Formula, Case, Method, Remark, Result
Si(110) covered by a monolayer of hydrogen (one atom bound to each uppermost Si), "reaction Si-H* + SiH3Me → Si-SiH2Me* + H2 (SiH3Me = methylsilane), surface cell area 1.25 nm²", ωB97M-V//r²SCAN+rVV10, r2SCAN+rVV10 missed its lab check on barriers; a lower path may exist, "activation barrier relative to the adsorbed state 2.83 eV; transition-state level, with the zero of energy at the separated reactants 2.58 eV"
α-cristobalite SiO2(101) with 4.9 single silanols per nm², "reaction O-AlEt2* + H2O + H2O → O-AlEt(OH)* + C2H6 + H2O (co-reactant's ligand exchange; following O-H* + AlEt3 → O-AlEt2* + C2H6; the grafted Al is bonded to one O and one OH of the surface), 1.63 nm² cell", r²SCAN+rVV10, this method missed its lab check on barriers, "Ea from the adsorbed state 0.67 eV; ΔE‡ measured from the infinitely separated reactants -0.89 eV; reverse activation energy from the adsorbed products 2.32 eV; max(Ej − Ei) over all states i and later states j of the reaction path, including the desorbed state 1.26 eV"